With SCAN+rVV10, we obtain for a thin film exposing the (100) face of Mg2Ag2In (film thickness ~8 Å, plane indexed on the ordered lattice, Au replacing the outermost Ag atoms) a near-Fermi-level density of states (DOS, window half-width ≈ 0.2 eV) of 0.368 states/eV per atom.

Calculations on Ge substituting for Si in La2AlSi (Pmc21) (1 in 8) with DFT (r2SCAN) yield an energy of substitution of -0.3 eV.

With hybrid DFT (HSE06), we obtain for TaAuAl (#129) a near-Fermi-level density of states (DOS, window half-width ≈ 0.2 eV) of 0.369 states/eV per atom.

Calculations on a neutral O monovacancy in Ti6NO2 (#162) (supercell of 27 atoms) with DFT (r2SCAN) yield a near-Fermi-level density of states (DOS, window half-width ≈ 0.4 eV) of 0.622 states/eV per atom.

Calculations on LaFAt2 (#160) with TM (remark: doubtful: it includes the strain energy of another functional's geometry) yield a ΔEf of -2.5 eV atom⁻¹.

With DFT (r2SCAN), we obtain for a neutral Se monovacancy in CuHg2GaSe4 (#121) (supercell of 32 atoms) a mean outward displacement of first-shell atoms from the defect site of -0.171 Å and a maximum atomic displacement in the host lattice of 0.853 Å.

Calculations on substitutional Re on the Co site in B2 CoGa (#221) (1 out of 16) with WC yield a near-Fermi-level density of states (DOS, window half-width ≈ 0.4 eV) of 0.548 states/eV per atom.

With HSE06+D3(BJ), we obtain for a two-dimensional crystal of In3GaTeSe3 (#6) (1 monolayer) an electron band mass of 0.18 m0.

With AM05, we obtain for kesterite Cu2ZnSnS4 (remark: doubtful) a theoretical largest gap near EF of 0.483 eV.

With DFT (r2SCAN), we obtain for CuAgP2Se2 (#26) a crystal density of 5.147 g/cc, a mean nearest-neighbour distance of 2.266 Å, a unit cell dimension a of 3.690 Å, a lattice parameter b of 5.745 Å, a length of lattice vector c of 11.91 Å and an average distance between Cu and its 4 nearest neighbours of 2.389 Å.

With DFT (r2SCAN), we obtain for a (010) slab of In2GaP2Sb (#44) (thickness t = 6.3 Å) an E_vac − E_CBM of 4.2 eV.

With LAK, we obtain for a two-dimensional crystal of Sb2SeTe2 (#2) (1 monolayer) an ionization energy of 5.0 eV.

Calculations on a (11-20) slab of V2RhC (#194) (thickness t = 4.2 Å) with DFT (r2SCAN) yield a near-Fermi-level density of states (DOS, window half-width ≈ 0.2 eV) of 0.804 states/eV per atom.

With hybrid DFT (HSE06), we obtain for Ca2Au10AlGa (#115) a theoretical band gap of 0.0 eV.

With HSE12s, we obtain for the neutral Y self-interstitial in Y2PTe (#166) (supercell of 28 atoms) a near-Fermi-level density of states (DOS, window half-width ≈ 0.4 eV) of 0.346 states/eV per atom.

Calculations on Sb substituting for Ti in Tl3TiOF5 (P1) (1 in 4) with DFT (r2SCAN) yield a total magnetization of the cell of 1 μ_B and a largest local magnetic moment (spin contribution) of 0.169 μ_B.